{"compound": "tetragonal Ba2LiNaH6", "space_group": "P4/mmm", "method": "DFT-r2SCAN", "unit-cell parameter a [Å]": 4.134, "c-axis lattice parameter [Å]": 8.202}
{"compound": "4H-silver", "space_group": "P6_3/mmc", "system": "Ru_{Ag} (site 1 of 2), 1 out of 36", "method": "DFT-PBEsol", "unit-cell parameter a [Å]": 2.867, "c-axis lattice parameter [Å]": 9.321, "mean dopant–neighbour distance over the 12 closest atoms [Å]": 2.837, "relative change in volume per atom [%]": -0.641}
{"compound": "TiHf4SSe9", "system": "isolated sheet", "method": "DFT-r2SCAN", "unit-cell parameter a [Å]": 3.731, "length of lattice vector b [Å]": 16.20, "out-of-plane distance between the outermost atoms [Å]": 3.238}
{"compound": "triclinic TeS", "space_group": "P1", "method": "DFT-PBEsol", "unit-cell parameter a [Å]": 4.063, "length of lattice vector b [Å]": 4.184, "c-axis lattice parameter [Å]": 10.47}
{"compound": "MgWRh6", "space_group": "P4/mmm", "system": "V substituting for W, 1 in 4", "method": "DFT-r2SCAN", "unit-cell parameter a [Å]": 5.432, "c-axis lattice parameter [Å]": 3.805, "mean dopant–neighbour distance over the 12 closest atoms [Å]": 2.674, "relative change in volume per atom [%]": -0.532}
{"compound": "MgRh2Zn3Si2", "space_group": "P3m1", "system": "As substituting for Si (site 1 of 2), 1 in 8", "method": "DFT-r2SCAN", "unit-cell parameter a [Å]": 4.084, "c-axis lattice parameter [Å]": 8.316, "mean dopant–neighbour distance over the 3 closest atoms [Å]": 2.394, "relative change in volume per atom [%]": 0.656}
{"compound": "tetragonal Ga2AuSe4", "space_group": "P-42m", "system": "Si_{Ga}, 1 out of 8", "method": "DFT-r2SCAN", "unit-cell parameter a [Å]": 5.336, "c-axis lattice parameter [Å]": 6.145, "mean dopant–neighbour distance over the 4 closest atoms [Å]": 2.302, "relative change in volume per atom [%]": -0.200}
{"compound": "cubic bismuth orthosilicate", "space_group": "I-43d", "system": "Cd_{Bi}, 1 out of 8", "method": "DFT-r2SCAN", "unit-cell parameter a [Å]": 10.26, "mean dopant–neighbour distance over the 3 closest atoms [Å]": 2.259, "relative change in volume per atom [%]": -1.550}
{"compound": "cubic Al12Mo", "space_group": "Im-3", "system": "Ni_{Al}, 2.08% Ni doping", "method": "DFT-r2SCAN", "unit-cell parameter a [Å]": 7.515, "mean dopant–neighbour distance over the 11 closest atoms [Å]": 2.729, "relative change in volume per atom [%]": -0.822}
{"compound": "tetragonal RaHN", "space_group": "I4mm", "system": "C_{N}, 1 out of 8", "method": "DFT-r2SCAN", "unit-cell parameter a [Å]": 4.202, "c-axis lattice parameter [Å]": 6.610, "mean dopant–nearest-neighbour distance [Å]": 1.134, "relative change in volume per atom [%]": 1.251}
{"compound": "trigonal Sn2Al3CoLa3", "space_group": "P31m", "method": "DFT-r2SCAN", "unit-cell parameter a [Å]": 7.498, "c-axis lattice parameter [Å]": 4.504}
{"compound": "1T-HfTe2", "space_group": "P-3m1", "system": "Sn substituting for Hf, 1 in 9", "method": "r2SCAN+D3(BJ)", "unit-cell parameter a [Å]": 4.001, "c-axis lattice parameter [Å]": 6.755, "mean dopant–neighbour distance over the 6 closest atoms [Å]": 2.959, "relative change in volume per atom [%]": 1.263}
{"compound": "rhombohedral SnCuAu2", "space_group": "R3m", "system": "Zn_{Au} (11-fold site), 3.85% Zn doping", "method": "DFT-r2SCAN", "unit-cell parameter a [Å]": 4.322, "c-axis lattice parameter [Å]": 13.99, "mean dopant–neighbour distance over the 11 closest atoms [Å]": 2.880, "relative change in volume per atom [%]": -0.303}
{"compound": "gurimite (barium orthovanadate)", "system": "Sr_{Ba} (10-fold site), 8.33% Sr doping", "method": "DFT-HSE06", "unit-cell parameter a [Å]": 5.792, "c-axis lattice parameter [Å]": 21.14, "mean dopant–neighbour distance over the 10 closest atoms [Å]": 2.831, "relative change in volume per atom [%]": -1.001}
{"compound": "monoclinic HfY5P6", "space_group": "C2/m", "system": "S_{P} (site 1 of 2), 1 out of 18", "method": "DFT-r2SCAN", "unit-cell parameter a [Å]": 6.847, "length of lattice vector b [Å]": 11.84, "c-axis lattice parameter [Å]": 6.850, "mean dopant–neighbour distance over the 6 closest atoms [Å]": 2.840, "relative change in volume per atom [%]": -0.353}
{"compound": "tetragonal InZr3", "space_group": "I4/mmm", "method": "DFT-r2SCAN", "unit-cell parameter a [Å]": 4.370, "c-axis lattice parameter [Å]": 9.437}